DFT results

spinel ZnGa2O4, -0.8% [001] uniaxial strain | r2SCAN | CBM effective mass 0.26 m_e
monoclinic In4SiO8 (space group C2/m), under 8 GPa | r2SCAN | CBM effective mass 0.24 m_e
cubic ordered Ba0.25Sr0.75O (space group Pm-3m) | r²SCAN+rVV10 | CBM effective mass 0.51 m_e
rhombohedral ordered Hg0.2Zn0.8Te (space group R3m), -1% [0001] uniaxial strain | WC | CBM effective mass 0.06 m_e
monoclinic C2H4N4 (space group P21/c) | HSEsol | CBM effective mass 0.97 m_e
triclinic C10H14O4Pt (space group P-1), under 4 GPa | optB88-vdW (remark: doubtful) | CBM effective mass 2.34 m_e
rhombohedral Na2InBiCl6 (space group R3) | PBEsol | CBM effective mass 1.25 m_e
tetragonal Na2ZnSiSe4 (space group I-4), under 4 GPa | HSE06 | CBM effective mass 0.22 m_e
rhombohedral AcCd2BiO6 (space group R3), (0001) in-plane biaxial strain of -3.6% | PBEsol | CBM effective mass 0.26 m_e
monoclinic ScSb3S3Te3 (space group Pm) | r²SCAN+D3(BJ) (remark: doubtful) | CBM effective mass 0.50 m_e
CsNa2Bi (space group Fm-3m), on the lattice of CsNa2Sb | OFR2 | CBM effective mass 0.07 m_e
tetragonal YSb2O4Cl (space group P4/mmm) | r²SCAN+SOC | CBM effective mass 0.27 m_e
trigonal Ca2TeF2 (space group P-3m1), (11-20) in-plane biaxial strain of -1% | AM05 | CBM effective mass 0.55 m_e
monoclinic CH4N2S (space group P21/c), under 8 GPa | LDA | CBM effective mass 0.99 m_e
trigonal Ga3AlTeSe3 (space group P3m1), under 1 GPa | r²SCAN+D3(BJ) | CBM effective mass 0.43 m_e
monoclinic MgAu2SiS2Se2 (space group C2) | PBEsol | CBM effective mass 0.48 m_e
orthorhombic C2Cl4N3P (space group Cmcm), [001] axis strained by -3%, remaining dimensions unchanged | HSE06+D3 (remark: doubtful) | CBM effective mass 3.62 m_e
tetragonal Na4TeO5 (space group I4), (110) in-plane biaxial strain of -0.5% | SCAN | CBM effective mass 0.49 m_e
orthorhombic TaVO5 (space group Pmc21), (001) in-plane biaxial strain of +4.5% | LAK | CBM effective mass 1.61 m_e
rhombohedral BaVCl6 (space group R-3) | r2SCAN | CBM effective mass 1.76 m_e
monoclinic CdClI (space group C2/m) | PBEsol+D3(BJ) | CBM effective mass 0.25 m_e
monoclinic SrSc2O4 (space group C2/m) | rev-vdW-DF2 | CBM effective mass 1.85 m_e
tetragonal Sr5Bi2OSe (space group P4/mmm) | r2SCAN | CBM effective mass 0.25 m_e
triclinic CI5NS2 (space group P-1) | rev-vdW-DF2 | CBM effective mass 1.34 m_e